{"formula": "non-crystalline In–Ga–Zn oxide with [In]:[Ga]:[Zn] = 2:1:2", "case": "O atom (bonded to 3 In; 3.53 Å from the defect) at an O vacancy (charge 0; the missing O was bonded to 2 In, 1 Ga and 1 Zn; nearest metals Zn at 1.5 Å, Ga at 1.6 Å, In at 2.7 Å, In at 2.7 Å and Zn at 3.2 Å)", "xc": "HSE06 on r²SCAN geometries", "remark": "such values missed their lab check; a learned potential made the glass", "¹⁷O NMR quadrupolar coupling parameter C_Q [MHz]": 4.23}
{"formula": "amorphous-phase Ga2O3", "case": "O atom (of a hydroxyl; neighbours Ga at 1.92 Å (which has 3 O), Ga at 1.96 Å (5 O); H at 0.978 Å; 0.98 Å from the defect) at interstitial H (charge -1; as a hydroxyl; nearest metals Ga at 2.5 Å, Ga at 2.5 Å, Ga at 2.8 Å, Ga at 2.9 Å and Ga at 3.1 Å)", "xc": "DFT-r2SCAN", "remark": "such values missed their lab check; a learned potential made the glass; metals trap two of the electrons", "¹⁷O NMR quadrupolar coupling parameter C_Q [MHz]": 6.87, "quadrupole asymmetry parameter η": 0.32}
{"formula": "Ga-Zn-O in the amorphous phase (Ga:Zn at. ratio 5:1)", "case": "O atom (bonded to 3 Ga and 1 Zn; 3.34 Å from the defect) at an O vacancy holding one H (charge +1; as H on metal; the missing O was bonded to 3 Ga; nearest metals Ga at 1.8 Å, Ga at 1.8 Å, Ga at 2.0 Å, Zn at 2.9 Å and Ga at 3.0 Å)", "xc": "LAK on r²SCAN geometries", "remark": "such values missed their lab check; a learned potential made the glass", "¹⁷O NMR quadrupolar coupling parameter C_Q [MHz]": 2.45}
{"formula": "amorphous In-Ga oxide (In:Ga = 1:5)", "case": "O atom (bonded to 1 In and 2 Ga; 3.92 Å from the defect) at interstitial H (charge -1; as a hydroxyl; nearest metals Ga at 2.6 Å, Ga at 2.6 Å, Ga at 2.7 Å, Ga at 2.8 Å and Ga at 3.0 Å)", "xc": "DFT-r2SCAN", "remark": "such values missed their lab check; a learned potential made the glass; metals trap two of the electrons, and in HSE06 such forms are almost never as stable as charge +1; includes a lasting rearrangement of the glass", "¹⁷O NMR quadrupolar coupling parameter C_Q [MHz]": 4.87, "quadrupole asymmetry parameter η": 0.19}